At the ωB97M-V/C-PCM//B3LYP-D4 level, H2SO4-induced splitting of Si(OH)F2-OSiH3 (SiO2 model cluster) at its Si–O bond under aqueous conditions (3 further explicit waters, etchant at 1 mol/L, its parts already together, associative path) (remark: this method missed its lab check; the change with temperature is unreliable) shows a base-10 logarithm of the per-bond Eyring rate in s⁻¹ at 80 °C and a pre-associated etchant concentration of 1 mol L⁻¹ of 0.9 and a base-10 logarithm of the per-bond Eyring rate in s⁻¹ at 160 °C and a pre-associated etchant concentration of 1 mol L⁻¹ of 1.2.

At the PBE0-D3(BJ)/SMD//B3LYP-D4 level, the aqueous cleavage of the In-O bond of In(OH)2(H2O)-OSi(OH)3 (a cluster model of a silicate of In) by water (3 further explicit waters, in pure water, hydrolysis) (remark: this method missed its lab check; the change with temperature is unreliable; the metal has fewer neighbors than in many solids, so may react far more easily than its film; the metal may hold too few waters; ωB97M-V's barriers on metals are below measured ones; forms with a further bridge, which can be much lower, were left out) shows a decadic logarithm of the Eyring–Polanyi rate per bond in s⁻¹ at 80 °C in neat water of 8.1 and a decadic logarithm of the Eyring–Polanyi rate per bond in s⁻¹ at 160 °C in neat water of 8.9.

According to r²SCAN-D4/SMD//B3LYP-D4, the aqueous cleavage of the Si-N bond of Si(OSi(OH)3)(OH)2-NHSiH3 (a cluster model of nitride with silica on it) by HF with H3O⁺ (3 further explicit waters, etchant at 1 mol/L, its parts already together, associative path) (remark: this method missed its lab check; the change with temperature is unreliable; ωB97M-V's Si-N barriers are far below those from measured etch rates) has a base-10 logarithm of the per-bond Eyring rate in s⁻¹ at 80 °C and a pre-associated etchant concentration of 1 mol L⁻¹ of 7.6.

According to r²SCAN-D4/SMD//B3LYP-D4, the aqueous cleavage of the Si-H bond of Si(OSiH3)3-H (a cluster model of silicon's native oxide) by water (3 further explicit waters, in pure water, associative path) (remark: this method missed its lab check; the change with temperature is unreliable) has a decadic logarithm of the Eyring–Polanyi rate per bond in s⁻¹ at 80 °C in neat water of -1.6 and a decadic logarithm of the Eyring–Polanyi rate per bond in s⁻¹ at 160 °C in neat water of -0.6.

At the r²SCAN-D4/SMD//B3LYP-D4 level, the aqueous cleavage of the Si-O bond of Si(CH3)2-O in the ring Si(CH3)2O(SiH2O)2 (a cluster model of a low-k organosilicate) by water (helped by H3PO4) (3 further explicit waters, etchant at 1 mol/L, direct path with no adduct) (remark: this method missed its lab check; the change with temperature is unreliable) shows a base-10 logarithm of the per-bond Eyring rate in s⁻¹ at 80 °C and an etchant concentration of 1 mol L⁻¹ of -2.1 and a base-10 logarithm of the per-bond Eyring rate in s⁻¹ at 160 °C and an etchant concentration of 1 mol L⁻¹ of -1.2.

According to LC-ωPBE-D3(BJ)/SMD//B3LYP-D4, aqueous-phase Si–N bond breaking by H2SO4 in silicon nitride modeled by the Si(NH2)2F-NHSiH3 cluster (3 further explicit waters, etchant at 1 mol/L, its parts already together, associative path) (remark: this method missed its lab check; the change with temperature is unreliable; probably overstates the barrier, as another protonated group would leave first; ωB97M-V's Si-N barriers are far below those from measured etch rates) has a base-10 logarithm of the per-bond Eyring rate in s⁻¹ at 80 °C and a pre-associated etchant concentration of 1 mol L⁻¹ of 6.7 and a base-10 logarithm of the per-bond Eyring rate in s⁻¹ at 160 °C and a pre-associated etchant concentration of 1 mol L⁻¹ of 8.1.

At the LC-ωPBE-D3(BJ)/SMD//B3LYP-D4 level, the wet-chemical oxidation of the silicon–germanium bond in Si(OH)3–GeH3 (SiGe cluster model) by aqueous peracetic acid (3 further explicit waters, etchant at 1 mol/L, multistep oxidation) (remark: this method missed its lab check; the change with temperature is unreliable; ωB97M-V's barriers for Ge and SiGe are far above those from measured etch rates) shows a base-10 logarithm of the per-bond Eyring rate in s⁻¹ at 80 °C and an etchant concentration of 1 mol L⁻¹ of -2.3.

According to DLPNO-CCSD(T)/CBS//B3LYP-D4 plus ωB97M-V/SMD solvation, the aqueous cleavage of the Si-F bond of SiH2(SiH3)-F (a cluster model of silicon after a halogen's etch) by water (helped by HF) (3 further explicit waters, etchant at 1 mol/L, associative path) (remark: this method missed its lab check; the change with temperature is unreliable) has a base-10 logarithm of the per-bond Eyring rate in s⁻¹ at 80 °C and an etchant concentration of 1 mol L⁻¹ of 0.7.